{"compound": "Ni3PdSi4", "space_group": "#38", "system": "+1% biaxial strain in the (100) plane", "method": "HSE06", "average DOS within approximately ±0.2 eV of the Fermi level [states/eV per atom]": 0.196}
{"compound": "Ga4P3N", "space_group": "#8", "method": "r²SCAN", "volume per atom [Å³/atom]": 17.8}
{"compound": "InRu2Al3", "space_group": "P4/mmm", "method": "r²SCAN", "lowest optical phonon frequency at Γ (imaginary shown as negative) [1/cm]": 85.82}
{"compound": "AlPtHf", "space_group": "#194", "method": "SevenNet-0 (machine-learned potential)", "single-crystal elastic constant C44 [GPa]": 30.53, "Poisson's ratio ν_H in the Hill approximation": 0.408, "isotropic aggregate V_P [km s⁻¹]": 3.942, "transverse acoustic velocity v_T in polycrystalline form [km s⁻¹]": 1.557, "Debye temperature from elastic constants [K]": 203.4}